First-principles data

G0W0@PBEsol predicts that α-WB in I41/amd, no. 141 (start: PBEsol) has a τ_e at 2 eV (G₀W₀, PBEsol starting point) of 8.1 fs, a PBEsol+G₀W₀ inelastic mean free path (IMFP) of 2 eV electrons of 3.4 nm, a τ_h at 2 eV (G₀W₀, PBEsol starting point) of 11.9 fs, a hole IMFP at 2 eV from PBEsol-based G0W0 of 6.4 nm and a PBEsol+G₀W₀ inelastic mean free path (IMFP) of 5 eV electrons of 1.3 nm.
strained cells' levels (r²SCAN, without spin-orbit coupling) predicts that Si2C in P42/ncm, no. 138 (temperature: 900, bands: hse06, carriers: holes, doping: 19) has a valence-band deformation potential of 0.6 eV.
r²SCAN gives IrAlSi6 in R-3m a shear modulus μ of 51 GPa and a Young's modulus of 131 GPa.
r²SCAN predicts that Zr3GeB4 in P-6m2, no. 187 has a mass density of 6.43 g/cm³, a ΔE vs. competing phases of 68 meV atom⁻¹, a crystal binding energy relative to isolated atoms of 6.66 eV atom⁻¹ and a density of states at the Fermi energy of 0.20 per eV per atom.
r²SCAN, with a whole hole gives MgCo2O4 in Fd-3m (element: O, hole: whole) an O K-edge energy at the first inflection point (full core hole) of 530.7 eV, a position of the first O K-edge XANES peak (full core hole) of 531.1 eV, a σ_abs at the first O K-edge XAS peak (FCH) of 1.462 Mb and an O K-edge XAS energy at maximum intensity, E_max (FCH) of 531.1 eV.
GGA-PBEsol gives Ti3Co3BeB2 (10-10) in P-62m, no. 189 (treated as non-magnetic) a surface energy γ of 3.35 J/m².
r²SCAN gives Hf2Zr6C3 in R-3m, no. 166 a net spin moment of 0.00 μB/atom.
r²SCAN predicts that PdH in Pbam, no. 55 has a shear modulus μ of 27 GPa and a Young's modulus of 77 GPa.